Formula; System; Method; Remark; kB T² d ln k_des/dT for the gaseous product at 250 °C [eV]; 250 °C desorption rate constant of the gaseous product, as log10(k/s⁻¹)
amorphous SiO2 with 4.1 OH per nm²; "reaction [C4H10O3P]* + Ru(chd)(CO)3 → [C4H10O3P]Ru(chd)(CO)2* + CO (Ru(chd)(CO)3 = tricarbonyl(1,3-cyclohexadiene)ruthenium) at a full inhibitor layer of butylphosphonic acid (bound by BuPO3H2 + OH* → PC4H10O3* + H2O; 3.4 per nm²), 1.45 nm² cell, gas at 10 Pa"; transition-state theory on ωB97M-V//r2SCAN+rVV10; "not checked against measurements; one patch of a glass that a learned potential made; the slab has a lower form; with estimated vibrations"; 0.22; 11.3
β-Si₃N₄(0001) with 6.0 × 10¹⁴ cm⁻² OH and 6.0 × 10¹⁴ cm⁻² NH; reaction O-H* + HfI4 → O-HfI3* + HI, 1.50 nm² cell, gas at 10 Pa; transition-state theory on optB88-vdW//r2SCAN+rVV10; "not checked against measurements; the slab has a lower form"; 0.38; 11.0